Computed values

crystal	functional	remark	result
single Ni adatom at a close-packed step on vicinal W(110)	transition-state theory on PBEsol with r2SCAN+rVV10's prefactor	the same calculation in r2SCAN+rVV10 missed its lab check on barriers	rate per path of hopping along the step's foot (25 °C) 3000 s⁻¹; rate per path of hopping along the step's foot (100 °C) 210000 s⁻¹; rate per path of hopping along the step's foot (250 °C) 2.6e+07 s⁻¹; rate per path of hopping along the step's foot (400 °C) 3.7e+08 s⁻¹
single Pt adatom at a close-packed step on vicinal Al(100)	transition-state theory on RPBE with r2SCAN+rVV10's prefactor	the same calculation in r2SCAN+rVV10 missed its lab check on barriers; the prefactor is assumed, and may be tenfold off	rate per path of hopping along the step's foot (25 °C) 20 s⁻¹; rate per path of hopping along the step's foot (100 °C) 3500 s⁻¹; rate per path of hopping along the step's foot (250 °C) 1.3e+06 s⁻¹; rate per path of hopping along the step's foot (400 °C) 3.5e+07 s⁻¹
single Ir adatom at a triangular-microfacet step edge (B step) on the (111) face of Au	transition-state theory on PBEsol with r2SCAN+rVV10's prefactor	the same calculation in r2SCAN+rVV10 missed its lab check on barriers; the adatom is metastable, as it's lower once it enters or rearranges the surface; functionals disagree on its spin; the prefactor is assumed, and may be tenfold off	rate per path of hopping along the step's foot (25 °C) 84 s⁻¹; rate per path of hopping along the step's foot (100 °C) 10000 s⁻¹; rate per path of hopping along the step's foot (250 °C) 2.5e+06 s⁻¹; rate per path of hopping along the step's foot (400 °C) 5.2e+07 s⁻¹
a single Co adatom at a B step (with a triangular microfacet) of Ti(0001)	transition-state theory on RPBE with PBEsol's prefactor	the same calculation in r2SCAN+rVV10 missed its lab check on barriers; the prefactor is assumed, and may be tenfold off	rate per path of hopping along the step's foot (25 °C) 3.7e+10 s⁻¹; rate per path of hopping along the step's foot (100 °C) 9e+10 s⁻¹